## decomposition of adsorbed CH2CCHCCH2 to adsorbed CH2CCH and adsorbed CH2C on Al/Sc-terminated Al3Sc(111)
harmonic transition-state theory on optB88-vdW//rev-vdW-DF2 results
remark: the same calculation in rev-vdW-DF2 missed its lab check on barriers
log10 of the rate constant of the forward reaction in s⁻¹ at 200 °C: 3.1
log10 of the rate constant of the forward reaction in s⁻¹ at 300 °C: 5.0
log10 of the rate constant of the forward reaction in s⁻¹ at 400 °C: 6.3
base-10 logarithm of the per-site reverse rate constant in s⁻¹ at 300 °C and unit coverages: 4.8

## amorphous In-Ga-O with In:Ga = 1:1, H atom (of a hydroxyl; nearest O at 0.979 and 1.97 Å; its O has In at 2.13 Å (which has 5 O), In at 2.26 Å (6 O), In at 2.56 Å (6 O)) at interstitial H (charge -1; as a hydroxyl; nearest metals In at 2.7 Å, In at 2.7 Å, Ga at 2.9 Å, In at 3.0 Å and In at 3.0 Å)
HSE06 on r²SCAN geometries results
remark: such values missed their lab check, which had only other elements; a learned potential made the glass; metals trap two of the electrons, and in HSE06 such forms are almost never as stable as charge +1
²H C_Q: 0.255 MHz
EFG tensor asymmetry: 0.04

## a-In-Ga-Zn-O (In:Ga:Zn = 10:1:1) containing an F_i defect, site of a twofold-coordinated fluoride anion at charge -1, F–In distances of 2.26 and 2.31 Å, Fermi energy at the conduction band edge, with respect to ½F2
HSE06 (relaxed in HSE06) results
remark: a learned potential made the glass; not checked against measurements; one site in one model; the glass itself moved as HSE06 relaxed it
ΔEf (charge -1): -3.39 eV

## amorphous Si3N4 with 4.3 NH2 and 4.3 NH per nm², Cl atom (bonded to Si; Cl-Si 2.04 Å; one of 4 alike) of intact adsorbed Si2Cl6, coverage 0.86 per nm²
r²SCAN ΔSCF on r²SCAN+rVV10 geometries results
remark: its lab check passed, but had no case like this; one small patch, and a learned potential made the glass; the surface is metastable, as it has a lower form
Cl 2p3/2 binding energy (referenced to the vacuum level of the adsorbate-free surface, calibrated to one measured line): 203.82 eV

## isolated neutral K–I diatomic system, lowest state found, referenced to the free atoms
scalar-relativistic MP2 results
remark: not checked against measurements
interatomic potential at 0.9 Å: 268.1 eV
interatomic potential at 1 Å: 185.6 eV
interatomic potential at 1.1 Å: 129.7 eV
interatomic potential at 1.2 Å: 90.48 eV
interatomic potential at 1.3 Å: 62.58 eV
interatomic potential at 1.4 Å: 43.71 eV

## a-InGaZnO (In:Ga:Zn = 2:1:1), O atom (neighbours Zn at 1.94 Å (which has 4 O), In at 2.07 Å (5 O), In at 2.19 Å (6 O), Ga at 2.32 Å (5 O)), undefected host, quenched structure no. 1, broadening width 1 eV, energies corrected to reproduce the experimental peak in ZnO
r²SCAN with half a core hole results
remark: such values missed their lab check; a learned potential made the glass
photon energy at which the O K-edge absorption cross section first reaches 0.25 Mb: 531.51 eV
O K-edge XAS centroid (528–548 eV): 538.57 eV
O K-edge XANES peak energy (peak 1 of 3): 534.0 eV
O K-edge XAS peak position (peak 2 of 3): 538.0 eV
energy of the 3rd of 3 peaks in the O K-edge XAS spectrum: 540.4 eV

## HCl* → Cl* + H* on C-precovered Mo(110) (5.3 C/nm²), in-plane cell area 1.12 nm²
rev-vdW-DF2 results
remark: not checked against measurements; an adsorbed state may be short-lived; the surface itself rearranges; the layer rearranges into a lower form than its reference; the layer has a lower arrangement that the search missed
reaction energy for separately adsorbed reactants and products: -2.54 eV

## a-Ta2O5 (4.7 OH/nm²), inhibitor layer of acetylacetone (enol) (bound by Hacac + OH* → C5H7O2* + H2O), A = 1.27 nm² per cell
r²SCAN+rVV10 results
remark: this method missed its lab check on layers' densities and losses; one patch of a glass that a learned potential made; the slab has a lower form
number of molecules per unit area at saturation (until sites run out or further molecules gain over 1.0 eV less than the first): 3.1 molecules per nm²